Compound, Space group, Case, Theory, Remark, Result
splitting of chemisorbed AlI2 into adsorbed AlI and an iodine adatom on Al-terminated NiAl(100), -, -, harmonic transition-state theory on optB88-vdW//rev-vdW-DF2, the same calculation in rev-vdW-DF2 missed its lab check on barriers; an adsorbate has partly split, decadic logarithm of the forward rate coefficient in s⁻¹ at 200 °C 10.5; decadic logarithm of the forward rate coefficient in s⁻¹ at 300 °C 10.7; decadic logarithm of the forward rate coefficient in s⁻¹ at 400 °C 10.9
HfZrO4, Pc, "C on O's site next to Sc on Hf's site, polar orthorhombic phase, Hf and Zr in alternate (001) planes, charge -1, on the O site with 2 Hf at 2.04 to 2.13 Å and 1 Zr at 2.17 Å, atom: C with 1 O at 1.53 Å, 2 Zr at 2.17 to 2.55 Å, 1 Hf at 2.19 Å and 1 Sc at 2.20 Å, part of the defect", r2SCAN ΔSCF, such values missed their lab check, "C 1s binding energy minus that of carbon substituting for oxygen in charge state -2 2.45 eV; initial-state component of the C 1s XPS chemical shift, referenced to carbon substituting for oxygen in the -2 charge state 2.30 eV; final-state relaxation contribution to the C 1s BE shift (reference: C on the O sublattice at charge -2) 0.15 eV"
a-InGaZnO (In:Ga:Zn = 1:3:6), -, "Zn atom (bonded to 4 O; 3.38 Å from the defect) at interstitial H (charge -1; as a hydroxyl; nearest metals Zn at 2.4 Å, Ga at 2.4 Å, Ga at 2.6 Å, Ga at 2.8 Å and Zn at 3.1 Å)", HSE06 on r2SCAN geometries, "such values missed their lab check; a learned potential made the glass; metals trap two of the electrons, and in HSE06 such forms are almost never as stable as charge +1", C_Q(⁶⁷Zn) -28.1 MHz
rutile stannic oxide, "P42/mnm, no. 136", "phosphorus replacing oxygen (P_O), M_tot = 1 μ_B at q = +4, M_tot = 0 μ_B at q = +3", DD-r2SCAN, it has rearranged away from the named sites; one charge is never the lowest (negative U); the same atoms are lower as another defect; an unsure charge correction, (+3/+4) level relative to the valence band maximum 3.15 eV; (+3/+4) level's depth below the conduction band minimum 0.84 eV
pristine Rh(111), -, "ordered monolayer of the amine C12H27N (R-NH2 → RNH2*, R = dodecyl), Γ = 5.36 molecules nm⁻², 1/cell", BEEF-vdW on rev-vdW-DF2 geometries, this kind of calculation missed its lab check; such changes were mostly too negative, ΔWF upon coating -3.29 eV
hydroxyl-terminated hexagonal La2O3(0001) with a surface OH density of 10.0 nm⁻², -, "surface O atom (bonded to 5 La; 3.3 Å below the adsorbate-free surface's top heavy atom) beside reacted Cl2 (split into 2 × Cl (on La)), adsorbate coverage of 0.83 per nm²", PBEsol ΔSCF on r2SCAN+rVV10 geometries, "its lab check passed, but had no case like this; one of several forms of this termination; the surface is metastable, as it has a lower form; other products may be lower; a little less sure, as it converged slowly", binding energy E_b of the oxygen 1s level with respect to the vacuum level of the surface without adsorbates (calibrated to one measured line) 532.03 eV
"Al0.67Sc0.33N in the layered hexagonal phase constrained to stay flat, with P replacing 4.17% of the anions", -, "zero stress, one Al32Sc16P2N46 special quasirandom structure (SQS)", r2SCAN meta-GGA, the same calculation in HSE06 missed its lab check, calculated band gap (counting any defect levels) 1.80 eV
"hydroxylated anatase TiO2(001), with 4.7 terminal OH per nm²", -, "I atom (in I2Ti; bonded to Ti; accepting an H bond from O; one of 2 alike) of the adsorbed product of the step O-H* + O-TiI3* → (O)2TiI2* + HI (earlier: TiI4 binds at O-H and loses I as HI), coverage 0.78 per nm²", PBEsol ΔSCF on r2SCAN+rVV10 geometries, not checked against measurements; the real surface's full reconstruction is left out; the product may have lower forms, core-level I 3d5/2 binding-energy shift (relative to I bonded to Ti in gaseous titanium tetraiodide) -1.08 eV
monoclinic zirconium oxide, "P21/c, no. 14", "lanthanum replacing zirconium paired with an oxygen monovacancy (La_Zr–V_O), charge -2, spin 1/2, on the O site with 3 Zr at a mean 2.09 Å, about C1 symmetry, nucleus: O with 3 Zr at 2.06 to 2.14 Å, 3.72 Å from the atom with the most spin", PBEsol on HSE06 geometries, -, isotropic ¹⁷O hyperfine constant A_iso -12.7 MHz; uniaxial hyperfine constant b of the oxygen-17 nucleus (A∥ = a + 2b) -2.64 MHz; nuclear quadrupole coupling constant of ¹⁷O 0.62 MHz; N↑ − N↓ in the atom's Voronoi cell 0.045 electrons
Si-Ge bond breaking by H2O in the water-solvated Si(GeH3)(OH)2-GeH3 cluster model of SiGe, -, "with 1 more explicit water, in pure H2O, direct path bypassing any adduct", r2SCAN-D4/SMD//B3LYP-D4, this method missed its lab check, "free energy of the pre-reaction complex with respect to the isolated reactants at 25 °C 6.9 kJ mol⁻¹; ΔG_TS1 vs. isolated reactants (Si-O forms, Si-Ge breaks, H transfer, 25 °C) 79.6 kJ mol⁻¹; ΔG of the intermediate vs. separated reactants (bond broken, new group bound to the center, 25 °C) 71.4 kJ mol⁻¹; G_rel of the 2nd TS (H transfer, 25 °C, reference: reactants at infinite separation) 72.0 kJ mol⁻¹; Gibbs free energy of the product complex relative to the separated reactants at 25 °C -82.6 kJ mol⁻¹"
O(2×2)/Ru(0001) surface with hcp-site O at 1/4 ML coverage, -, "Si atom (in C8H20N2Si; bonded to 2 N, and to O and Ru of the surface) of reacted SiH2(NHtBu)2 (split into C8H20N2Si (on O and Ru) and 2 × H (on Ru)), adsorbate coverage of 0.57 per nm²", r2SCAN ΔSCF on r2SCAN+rVV10 geometries, not checked against measurements; other products may be lower, "core-level Si 2p3/2 binding-energy shift (relative to Si bonded to 2 H and 2 N in gaseous SiH2(NHtBu)2, after adding the adsorbate-free surface's work function) -0.52 eV; initial-state part of the Si 2p3/2 shift (relative to Si bonded to 2 H and 2 N in gaseous SiH2(NHtBu)2, after adding the adsorbate-free surface's work function) 1.97 eV; final-state (screening) part of the Si 2p3/2 shift (relative to Si bonded to 2 H and 2 N in gaseous SiH2(NHtBu)2, after adding the adsorbate-free surface's work function) -2.49 eV"
diamond-cubic germanium, "Fd-3m, no. 227", "phosphorus interstitial (P_i), 1×10²⁰ cm⁻³ of defects in the -1 charge state, neglecting phonon-carrier scattering", r2SCAN + T-matrix and Boltzmann transport, "this method missed its lab check on dopants that give free carriers; rough, as its electronic state depends on the k-points; rough, as an atom is too loosely held to be harmonic; sensitive to a small gap between the defect's levels", suppression of the phonon thermal conductivity at 300 K 43 %; increase in thermal resistivity at 300 K 12 m K/kW